Computed values

* BiMoN3 (No. 63): hybrid DFT (HSE06) lowest ω_opt(Γ) (< 0 if imaginary) -36.80 1/cm
* MgBaSi (No. 129): AM05 DOS near EF (about ±0.2 eV) 0.763 states/eV per atom
* Zn5OSe4 (No. 119): DFT (PBEsol) (remark: doubtful) average high-frequency dielectric constant 7.635, zero-frequency electronic refractive index (directional average) 2.763
* La2Zn3Ge (No. 25): DFT (PBEsol) volume 22.5 Å3/atom
* SrBeSbH (No. 156): SOGGA11 static εr 13.8
* NbPtGa (No. 216), -1% uniaxial strain along [001]: PBEsol on HSE06 bands with spin–orbit coupling direction-averaged hole drift mobility at room temperature 920.8 cm²/(V s), hole mobility along the stress direction at room temperature 851.1 cm²/(V s), mean hole mobility transverse to the applied stress at room temperature 955.5 cm²/(V s)
* K3RbCl4F4 (Amm2): SevenNet-l3i5 (machine-learned potential) bulk modulus 16 GPa
* MgSnZn2Te4 (No. 12): DFT (r2SCAN) mean distance between the magnesium site and the 6 closest atoms 2.999 angstrom
* WC-type ZrTe, +1.6% biaxial strain in the (10-10) plane: hybrid DFT (HSE06) lowest ω_opt(Γ) (< 0 if imaginary) 195.0 1/cm
* ordered BeSe0.25Te0.75 (No. 115), at 6 GPa: M06 calculated band-gap energy 3.33 eV
* In3BN4 (P-43m): DFT (PBEsol) DOS near EF (about ±0.2 eV) 0.045 states/eV per atom, Voigt–Reuss–Hill shear modulus 79.84 GPa, VRH Young's modulus 207.6 GPa, elastic constant C11 245.3 GPa, elastic constant C12 136.8 GPa, elastic constant C44 103.4 GPa
* In2Al2NP3 (Amm2), -1.5% biaxial strain in the (001) plane: MACE-MPA-0+D3(BJ) (machine-learned potential) (remark: without LO-TO splitting) maximum zone-center phonon frequency (no LO-TO splitting) 582 1/cm
* Hf2CGe (R3m): MACE-MPA-0 (machine-learned potential) E_f -0.81 eV/atom
* TiW2C2 (Immm): DFT (r2SCAN) calculated band-gap energy 0.00 eV
* Sn5Ge3Si2 (R3m): AM05 calculated band-gap energy 0.00 eV
* Ni2Al (No. 36), at 10 GPa: MACE-MPA-0 (machine-learned potential) lowest ω_opt(Γ) (< 0 if imaginary) 83.30 1/cm